First-principles data

99Ru Mössbauer spectroscopy of NaAg2RuBr8 [P2/m] was studied in r2SCAN+rVV10, where its Ru Mössbauer isomer shift with respect to ruthenium metal equals -0.50 mm/s, its Ru Mössbauer quadrupole coupling constant e²qQ equals 0.79 mm/s, its electric field gradient Vzz at Ru equals 10.2 ×10²¹ V/m² and its Ru quadrupolar asymmetry parameter ηQ equals 0.91.
Within r2SCAN meta-GGA, the 99Ru Mössbauer spectrum of V5Fe4Ru [P4/mmm] is found to have a Ru Mössbauer isomer shift with respect to ruthenium metal of 0.14 mm/s, a Ru Mössbauer quadrupole coupling constant e²qQ of 0.12 mm/s, an electric field gradient Vzz at Ru of 1.51 ×10²¹ V/m² and a Ru quadrupolar asymmetry parameter ηQ of 0.00.
Within r2SCAN meta-GGA, 99Ru Mössbauer spectroscopy of NbFeRu2 [Fm-3m] is found to have a Ru Mössbauer isomer shift with respect to ruthenium metal of -0.13 mm/s and a Ru Mössbauer quadrupole coupling constant e²qQ of 0.00 mm/s.
99Ru Mössbauer spectroscopy of BaRuZn2Ga [P4/mmm] was studied in r2SCAN meta-GGA, where its Ru Mössbauer isomer shift with respect to ruthenium metal equals -0.26 mm/s, its Ru Mössbauer quadrupole coupling constant e²qQ equals 0.03 mm/s, its electric field gradient Vzz at Ru equals 0.43 ×10²¹ V/m² and its Ru quadrupolar asymmetry parameter ηQ equals 0.00.
Within r2SCAN meta-GGA, 99Ru Mössbauer spectroscopy of Ta3Ru [Pm-3n] is found to have a Ru Mössbauer isomer shift with respect to ruthenium metal of 0.11 mm/s and a Ru Mössbauer quadrupole coupling constant e²qQ of 0.00 mm/s.
99Ru Mössbauer spectroscopy of RuZn2Si [P63/mmc] was studied in r2SCAN meta-GGA, where its Ru Mössbauer isomer shift with respect to ruthenium metal equals -0.19 mm/s, its Ru Mössbauer quadrupole coupling constant e²qQ equals -1.05 mm/s, its electric field gradient Vzz at Ru equals -13.5 ×10²¹ V/m² and its Ru quadrupolar asymmetry parameter ηQ equals 0.00.
Within r2SCAN+rVV10, 99Ru Mössbauer spectroscopy of Ba8RuAg2 [C2/m] is found to have a Ru Mössbauer isomer shift with respect to ruthenium metal of 0.13 mm/s, a Ru Mössbauer quadrupole coupling constant e²qQ of -0.13 mm/s, an electric field gradient Vzz at Ru of -1.70 ×10²¹ V/m² and a Ru quadrupolar asymmetry parameter ηQ of 0.09.
99Ru Mössbauer spectroscopy of Hf5Co4Ru [P4/mmm] was studied in r2SCAN meta-GGA, where its Ru Mössbauer isomer shift with respect to ruthenium metal equals -0.02 mm/s and its Ru Mössbauer quadrupole coupling constant e²qQ equals 0.07 mm/s.
Within r2SCAN meta-GGA, 99Ru Mössbauer spectroscopy of RuIrF6 [R-3] is found to have a Ru Mössbauer isomer shift with respect to ruthenium metal of -0.83 mm/s, a Ru Mössbauer quadrupole coupling constant e²qQ of 1.37 mm/s, an electric field gradient Vzz at Ru of 17.6 ×10²¹ V/m² and a Ru quadrupolar asymmetry parameter ηQ of 0.00.
Within r2SCAN meta-GGA, 99Ru Mössbauer spectroscopy of MgRuIrSi [F-43m] is found to have a Ru Mössbauer isomer shift with respect to ruthenium metal of -0.55 mm/s and a Ru Mössbauer quadrupole coupling constant e²qQ of 0.00 mm/s.
99Ru Mössbauer spectroscopy of TiNiRuPt [Pmmm] was studied in r2SCAN meta-GGA, where its Ru Mössbauer isomer shift with respect to ruthenium metal equals -0.12 mm/s, its Ru Mössbauer quadrupole coupling constant e²qQ equals -0.42 mm/s, its electric field gradient Vzz at Ru equals -5.47 ×10²¹ V/m² and its Ru quadrupolar asymmetry parameter ηQ equals 0.85.
The 99Ru Mössbauer spectrum of TiMnRu2 [Fm-3m] was studied in r2SCAN meta-GGA, where its Ru Mössbauer isomer shift with respect to ruthenium metal equals -0.08 mm/s, its Ru Mössbauer quadrupole coupling constant e²qQ equals 0.10 mm/s, its electric field gradient Vzz at Ru equals 1.35 ×10²¹ V/m² and its Ru quadrupolar asymmetry parameter ηQ equals 0.00.
Within r2SCAN meta-GGA, 99Ru Mössbauer spectroscopy of LaRuGa2 [P21/m] is found to have a Ru Mössbauer isomer shift with respect to ruthenium metal of -0.34 mm/s, a Ru Mössbauer quadrupole coupling constant e²qQ of 1.08 mm/s, an electric field gradient Vzz at Ru of 13.9 ×10²¹ V/m² and a Ru quadrupolar asymmetry parameter ηQ of 0.25.
99Ru Mössbauer spectroscopy of Zr3Ru [P4/mmm] was studied in r2SCAN meta-GGA, where its Ru Mössbauer isomer shift with respect to ruthenium metal equals -0.04 mm/s, its Ru Mössbauer quadrupole coupling constant e²qQ equals -0.09 mm/s, its electric field gradient Vzz at Ru equals -1.15 ×10²¹ V/m² and its Ru quadrupolar asymmetry parameter ηQ equals 0.00.
Within r2SCAN meta-GGA, the 99Ru Mössbauer spectrum of ThRu4Sb12 [Im-3] is found to have a Ru Mössbauer isomer shift with respect to ruthenium metal of -0.50 mm/s, a Ru Mössbauer quadrupole coupling constant e²qQ of 0.38 mm/s, an electric field gradient Vzz at Ru of 4.92 ×10²¹ V/m² and a Ru quadrupolar asymmetry parameter ηQ of 0.00.
The 99Ru Mössbauer spectrum of PrRuGe [P4/nmm] was studied in r2SCAN meta-GGA, where its Ru Mössbauer isomer shift with respect to ruthenium metal equals -0.40 mm/s, its Ru Mössbauer quadrupole coupling constant e²qQ equals 0.24 mm/s, its electric field gradient Vzz at Ru equals 3.07 ×10²¹ V/m² and its Ru quadrupolar asymmetry parameter ηQ equals 0.00.
Within r2SCAN meta-GGA, 99Ru Mössbauer spectroscopy of MgZrRuIr [F-43m] is found to have a Ru Mössbauer isomer shift with respect to ruthenium metal of -0.32 mm/s and a Ru Mössbauer quadrupole coupling constant e²qQ of 0.00 mm/s.
The 99Ru Mössbauer spectrum of VRuRh2 [P4/mmm] was studied in r2SCAN meta-GGA, where its Ru Mössbauer isomer shift with respect to ruthenium metal equals 0.01 mm/s, its Ru Mössbauer quadrupole coupling constant e²qQ equals -0.14 mm/s, its electric field gradient Vzz at Ru equals -1.85 ×10²¹ V/m² and its Ru quadrupolar asymmetry parameter ηQ equals 0.00.
99Ru Mössbauer spectroscopy of BaRu4Sn6 [I-42m] was studied in r2SCAN meta-GGA, where its Ru Mössbauer isomer shift with respect to ruthenium metal equals -0.52 mm/s, its Ru Mössbauer quadrupole coupling constant e²qQ equals 0.36 mm/s, its electric field gradient Vzz at Ru equals 4.69 ×10²¹ V/m² and its Ru quadrupolar asymmetry parameter ηQ equals 0.58.
99Ru Mössbauer spectroscopy of Y3RuSn3 [C2/m] was studied in r2SCAN meta-GGA, where its Ru Mössbauer isomer shift with respect to ruthenium metal equals -0.37 mm/s, its Ru Mössbauer quadrupole coupling constant e²qQ equals 0.39 mm/s, its electric field gradient Vzz at Ru equals 4.99 ×10²¹ V/m² and its Ru quadrupolar asymmetry parameter ηQ equals 0.01.
Within r2SCAN meta-GGA, 99Ru Mössbauer spectroscopy of NbRuZn4 [F-43m] is found to have a Ru Mössbauer isomer shift with respect to ruthenium metal of -0.58 mm/s and a Ru Mössbauer quadrupole coupling constant e²qQ of 0.00 mm/s.
Within r2SCAN meta-GGA, 99Ru Mössbauer spectroscopy of Mn4Co3Ru [Pmmm] is found to have a Ru Mössbauer isomer shift with respect to ruthenium metal of 0.08 mm/s, a Ru Mössbauer quadrupole coupling constant e²qQ of 0.27 mm/s, an electric field gradient Vzz at Ru of 3.51 ×10²¹ V/m² and a Ru quadrupolar asymmetry parameter ηQ of 0.47.
99Ru Mössbauer spectroscopy of Zr5RuSb3 [P63/mcm] was studied in r2SCAN meta-GGA, where its Ru Mössbauer isomer shift with respect to ruthenium metal equals 0.32 mm/s, its Ru Mössbauer quadrupole coupling constant e²qQ equals -1.13 mm/s, its electric field gradient Vzz at Ru equals -14.6 ×10²¹ V/m² and its Ru quadrupolar asymmetry parameter ηQ equals 0.00.
Within r2SCAN meta-GGA, 99Ru Mössbauer spectroscopy of LiRuF6 [R-3] is found to have a Ru Mössbauer isomer shift with respect to ruthenium metal of 0.08 mm/s, a Ru Mössbauer quadrupole coupling constant e²qQ of -0.03 mm/s, an electric field gradient Vzz at Ru of -0.40 ×10²¹ V/m² and a Ru quadrupolar asymmetry parameter ηQ of 0.11.
Within r2SCAN meta-GGA, 99Ru Mössbauer spectroscopy of Gd2Ru2Ir3B4 [Fmmm] is found to have a Ru Mössbauer isomer shift with respect to ruthenium metal of -0.30 mm/s, a Ru Mössbauer quadrupole coupling constant e²qQ of 0.42 mm/s, an electric field gradient Vzz at Ru of 5.42 ×10²¹ V/m² and a Ru quadrupolar asymmetry parameter ηQ of 0.55.
Within r2SCAN meta-GGA, 99Ru Mössbauer spectroscopy of La4Ru2Ag5 [P2/m] is found to have a Ru Mössbauer isomer shift with respect to ruthenium metal of 0.12 mm/s, a Ru Mössbauer quadrupole coupling constant e²qQ of -0.52 mm/s, an electric field gradient Vzz at Ru of -6.75 ×10²¹ V/m² and a Ru quadrupolar asymmetry parameter ηQ of 0.13.
Within r2SCAN meta-GGA, 99Ru Mössbauer spectroscopy of SrRuRhSb2 [I-4m2] is found to have a Ru Mössbauer isomer shift with respect to ruthenium metal of -0.67 mm/s, a Ru Mössbauer quadrupole coupling constant e²qQ of -0.23 mm/s, an electric field gradient Vzz at Ru of -2.97 ×10²¹ V/m² and a Ru quadrupolar asymmetry parameter ηQ of 0.00.
99Ru Mössbauer spectroscopy of Y2RuPd [P4/mmm] was studied in r2SCAN meta-GGA, where its Ru Mössbauer isomer shift with respect to ruthenium metal equals -0.13 mm/s, its Ru Mössbauer quadrupole coupling constant e²qQ equals 0.32 mm/s, its electric field gradient Vzz at Ru equals 4.17 ×10²¹ V/m² and its Ru quadrupolar asymmetry parameter ηQ equals 0.00.
The 99Ru Mössbauer spectrum of YRuAl11 [C2/m] was studied in r2SCAN meta-GGA, where its Ru Mössbauer isomer shift with respect to ruthenium metal equals -0.39 mm/s, its Ru Mössbauer quadrupole coupling constant e²qQ equals -0.13 mm/s, its electric field gradient Vzz at Ru equals -1.71 ×10²¹ V/m² and its Ru quadrupolar asymmetry parameter ηQ equals 0.79.
Within r2SCAN meta-GGA, 99Ru Mössbauer spectroscopy of Y4Ru2Rh [R-3m] is found to have a Ru Mössbauer isomer shift with respect to ruthenium metal of 0.13 mm/s, a Ru Mössbauer quadrupole coupling constant e²qQ of -0.08 mm/s, an electric field gradient Vzz at Ru of -0.97 ×10²¹ V/m² and a Ru quadrupolar asymmetry parameter ηQ of 0.00.
Within r2SCAN meta-GGA, 99Ru Mössbauer spectroscopy of CaRuF6 [R-3] is found to have a Ru Mössbauer isomer shift with respect to ruthenium metal of -0.33 mm/s, a Ru Mössbauer quadrupole coupling constant e²qQ of 1.94 mm/s, an electric field gradient Vzz at Ru of 25.0 ×10²¹ V/m² and a Ru quadrupolar asymmetry parameter ηQ of 0.05.
Within r2SCAN meta-GGA, the 99Ru Mössbauer spectrum of VCrRuGe [F-43m] is found to have a Ru Mössbauer isomer shift with respect to ruthenium metal of -0.31 mm/s and a Ru Mössbauer quadrupole coupling constant e²qQ of 0.00 mm/s.